Calculated properties

| crystal | symmetry | system | method | remark | formation energy from the elements [eV per atom] |
|---|---|---|---|---|---|
| hexagonal Ge2 P1 Ti3 Zr3 | #189 | - | MACE-MPA-0 (machine-learned potential) | - | -0.9 |
| trigonal Nb1 S2 Se6 W3 | #156 | - | HSE06+D3(BJ) | - | -0.8 |
| tetragonal Mn1 Ti4 | #87 | - | r2SCAN | - | -0.1 |
| hexagonal Sc1 Ti1 | #187 | 3/3 superlattice | HSE06 | doubtful: it includes the strain energy of another functional's geometry | 0.1 |
| In4Ga2P5As | P3m1 | - | PET-OMat-S (machine-learned potential) | - | -0.3 |
| orthorhombic Al1 Ga1 In2 N2 P2 | #38 | - | r2SCAN | - | -0.3 |
| tetragonal Ga5 Ir1 Y1 | #123 | - | PBEsol | - | -0.6 |
| trigonal O6 Sn2 Zr1 | #162 | - | WC | doubtful: it includes the strain energy of another functional's geometry | -2.2 |
| tetragonal Ag1 S2 Sc1 | #113 | - | r2SCAN | - | -1.4 |
| cubic Mg7 Si4 Zn1 | #215 | - | HSE06 | - | -0.1 |
| tetragonal As2 B3 Sb1 | #115 | - | RPA@r²SCAN | - | 0.0 |
| HfTiAu2 | P4mm | - | r²SCAN-L | - | -0.5 |
| cubic Sn1 Ta1 Ti2 | #225 | - | PBEsol | - | -0.2 |
| rhombohedral Bi1 O6 Sb1 Sr2 | #148 | - | PBEsol | - | -2.2 |
| trigonal Au2 Mg1 Sn1 Zn1 | #156 | - | HSE06 | - | -0.3 |
| ScCo4Au | F-43m | - | PBEsol | - | -0.2 |
| cubic Cu1 Ni1 Sb1 | #216 | - | MS1 | - | -0.1 |
| trigonal C2 Hf1 N1 V2 | #156 | - | PBEsol | - | -0.9 |
| orthorhombic Hf1 Pt3 Sn3 Zr2 | #38 | - | LDA | doubtful: it includes the strain energy of another functional's geometry | -0.8 |
| trigonal Al1 As8 Ga5 In2 | #156 | - | revTPSS | doubtful: it includes the strain energy of another functional's geometry | -0.3 |
| CdHg3S3Te | Pmn21 | - | r²SCAN-L | doubtful: it includes the strain energy of another functional's geometry | -0.3 |
| hexagonal Bi2 Pt1 Zr6 | #189 | - | rev-vdW-DF2 | doubtful: it includes the strain energy of another functional's geometry | -0.5 |
| rhombohedral Cd2 Hg2 Se1 Te3 | #160 | - | LDA | - | -0.2 |
| tetragonal Au1 Ni2 Pt3 | #123 | - | LDA | doubtful: it includes the strain energy of another functional's geometry | 0.0 |